DFT results

With ωB97M-V/C-PCM//B3LYP-D4, we obtain for the aqueous cleavage of the Si-O bond of Si(OH)3-OC2H5 (a cluster model of deposited SiO2) by F⁻ (3 further explicit waters, etchant at 1 mol/L, associative path) (remark: this method missed its lab check; the change with temperature is unreliable) a log10 of the Eyring rate per bond in s⁻¹ (80 °C, 1 mol/L of etchant) of 1.1.